Crystal, System, Theory, Remark, Preferred charge state in the p-type limit (Fermi level at the GaN VBM) [e], "q(E_F = E_CBM), GaN [e]"
interstitial H near the interface of Si3N4 on the polar faces of GaN, "4.7 Å into the amorphous Si3N4 from interface 2, the N face, (000-1), of GaN against Si3N4, bonded to 1 N at charge +1, bonded to 1 Si at charge -1", TASK, one site in one model; shallow levels aren't counted, 1, -1
a Ga vacancy near the interface of Al2SiO5 on GaN(0001), "4.1 Å into the GaN from interface 2, the N face, (000-1), of GaN against Al2SiO5, at a site bonded to 4 N", HISS, one site in one model; shallow levels aren't counted; a nearby site is lower; a lower state of another sort isn't counted; the defect moves or rebonds away from this site; includes a wider rearrangement of the stack, 4, -3
vacancy on the Ga site near the interface of SiO₂ and GaN (1-100), "GaN side of interface 2, d = 0.6 Å, NN = 3 N + 1 O", TASK, one site in one model; shallow levels aren't counted; includes a wider rearrangement of the stack; the carrier is trapped on other atoms nearby, 3, -3